Simulation summary

formula  space group  method  cell volume per atom [A^3/atom]
Hf2GaN  P63/mmc  PBEsol  15.1